At the r2SCAN meta-GGA level, a neutral Ga vacancy defect (site 3 of 3) in tetragonal Sr2PtZn3Ga4 (space group P-4m2) (30-atom cell) shows a DOS near E_F (about ±0.4 eV) of 0.406 states/eV per atom.

According to DFT (PBEsol), the (100) face of tetragonal NbPd8 (space group I4/mmm) (8.2 Å film) has a surface energy σ of 2.1 J m-2.

At the DFT (PBEsol) level, the (001) face of orthorhombic Mg5In6Al (space group Immm) (20.4 Å film) shows a workfunction of 3.9 eV.

At the HISS level, substitutional Ta on the Nb site (site 1 of 2) in rhombohedral Nb2WMo4 (space group R3m) (1 in 8) shows a DOS near E_F (about ±0.4 eV) of 0.361 states/eV per atom.

According to DFT (PBEsol), substitutional N on the O site (next to 4 Mg and 2 Zn) in monoclinic ordered Mg0.5Zn0.5O (space group P2/m) (1 in 16) has a substitutional energy of 5.2 eV.

According to HISS, a neutral S vacancy (next to 1 Ti and 2 Zr) in a sheet of Zr3TiS8 (36-atom cell) (remark: doubtful: a hybrid seldom loses a moment, so this one has probably kept a false state from its start) has a calculated width of the largest electronic gap close to E_F of 2.191 eV, a calculated electronic gap between occupied and empty levels of 2.191 eV, a net spin magnetization integrated over the cell of 0.000 μ_B and a largest local magnetic moment (spin contribution) of 0.818 μ_B.

At the PET-OMat-S (machine-learned potential) level, orthorhombic Fe6AlSi5 (space group Immm) shows a G_H of 130.4 GPa, a polycrystalline Young's modulus (Hill) of 329.2 GPa, a VRH Poisson's ratio of 0.262, a longitudinal wave speed c_L in a polycrystal of 7.858 km/s, an aggregate shear-wave velocity V_S of 4.462 km/s and a θ_D from the mean sound velocity of 672.0 K.

At the vdW-DF3-opt2 level, orthorhombic BaMnRhP2 (space group F222) shows a calculated energy gap of 0.0 eV.

According to vdW-DF3-opt1, the (110) surface of VW2Si6 (space group I4/mmm) (6.7 Å film) has a DOS near E_F (about ±0.2 eV) of 0.789 states/eV per atom.

At the DFT (PBEsol) level, tetragonal ScTiCu4GaAl (space group P4/mmm) shows a DOS near E_F (about ±0.4 eV) of 0.316 states/eV per atom.

At the DFT-LDA level, a neutral Cu vacancy defect in rhombohedral K3Cu3As2 (space group R-3m) (32-atom cell) shows a calculated width of the largest electronic gap close to E_F of 0.795 eV and a calculated electronic gap between occupied and empty levels of 0.000 eV.

According to r2SCAN meta-GGA, substitutional Ag on the Nb site (12-fold site) in monoclinic Nb3B4 (space group C2/m) (1 in 15) has a lattice parameter along the a axis of 4.584 Å, a lattice parameter b of 14.06 Å, a c lattice constant of 3.138 Å, an average distance from the dopant site to its 12 nearest neighbors of 2.511 Å and a volumetric strain based on volume per atom of 0.739 %.

At the BEEF-vdW level, a neutral N vacancy defect (site 3 of 3) in monoclinic Hf5TiN5 (space group C2/m) (33-atom cell) shows a DOS near E_F (about ±0.4 eV) of 0.436 states/eV per atom.

According to PET-OMat-S (machine-learned potential), substitutional Ni on the Au site (10-fold site) in tetragonal MgAu5As (space group P4/mmm) (1 in 20) has a substitutional energy of 0.1 eV.

According to r2SCAN meta-GGA, substitutional Cu on the Co site (site 3 of 3) in tetragonal Co3Pt2Pd2Ni (space group P-4m2) (1 in 12) has a substitutional energy of -0.1 eV.

At the r2SCAN meta-GGA level, trigonal Pb2CdSeTe2 (space group P3m1) shows a volume per atom of 31 Å³ per atom.

According to SevenNet-l3i5 (machine-learned potential), substitutional Bi on the Cd site in orthorhombic CCdTS (Cu2CdSnS4) (space group Pmn2_1) (1 in 4) has a substitutional energy of 1.2 eV.

At the DFT (PBEsol) level, the (100) face of monoclinic TiPd2Au4 (space group C2/m) (4.5 Å film) shows a DOS near E_F (about ±0.2 eV) of 0.673 states/eV per atom.

According to HSE12s, the (100) face of tetragonal V2In (space group I4/mmm) (7.9 Å film) has a calculated energy gap of 0.0 eV.

At the HSE06 hybrid DFT level, a neutral In self-interstitial in monoclinic In3GaAl4N8 (space group Pm) (32-atom cell, from the pure elements) (remark: doubtful: it includes the strain energy of another functional's geometry) shows an E_f of 8.2 eV.

At the PBEsol+DMFT level, cubic V3Te (space group Pm-3n) shows a maximum PM-phase persistent d-shell moment of 0.169 μ_B and an instantaneous d-shell moment (maximum over sites) of 1.902 μ_B.

At the rev-vdW-DF2 level, a sheet of InGaSe2 (space group C2/m) (2 layers) shows an ionization potential of 5.8 eV.

According to MACE-MPA-0 (machine-learned potential), the (11-20) surface of CsIBr2 (space group R-3m) (6.4 Å film) has a surface energy σ of 0.1 J m-2.

At the BEEF-vdW level, a neutral interstitial Li atom in tetragonal ordered In0.25Al0.75Sb (space group I-42m) (32-atom cell, from the pure elements) (remark: doubtful: it includes the strain energy of another functional's geometry) shows an E_f of 0.4 eV.

According to TM, the (11-20) surface of Y2PdSe (space group R-3m) (7.9 Å film) has a DOS near E_F (about ±0.2 eV) of 0.407 states/eV per atom.

At the HSE06+D3 level, a two-dimensional structure of trigonal boron monoselenide (BSe) (space group P-3m1) (1 layer) shows a mean nearest-neighbour distance of 1.882 Å, a thickness between the outermost atoms of 3.511 Å and a lattice parameter along the a axis of 3.235 Å.

According to HISS, rhombohedral RbK2TiCl6 (space group R-3) (remark: doubtful: it includes the strain energy of another functional's geometry) has a ΔH_mix relative to K3TiCl6 (R-3) and Rb3TiCl6 (R-3) of 5.986 meV per atom.

According to r2SCAN meta-GGA, a (100)-oriented film of Ca2Ni2Ge (about 9 Å thick (on the ordered crystal's own axes), with Sr for the outermost Ca) has a workfunction of 2.4 eV.

At the r2SCAN meta-GGA level, substitutional Sn on the Ge site (site 2 of 2) in monoclinic Co2Ge3O8 (space group C2/m) (1 in 6) shows a net spin magnetization integrated over the cell of 12 μ_B and a largest local magnetic moment (spin contribution) of 2.595 μ_B.

At the r2SCAN meta-GGA level, neutral Al on the Pt site in monoclinic Mo3Co2PtAl2 (space group Pm) (32-atom cell, from the pure elements) (remark: doubtful: the cell isn't fully relaxed) shows an E_f of -0.4 eV.

According to HSE06 hybrid DFT, the (11-20) face of rhombohedral CuAlF6 (space group R-3) (9.7 Å film) has an electron affinity of 9.3 eV.

According to PET-OMat-S (machine-learned potential), substitutional As on the S site (site 2 of 2) in monoclinic Tl3BS3 (space group P2_1/m) (1 in 12) (remark: doubtful: it includes the strain energy of another functional's geometry) has a substitutional energy of 2.0 eV.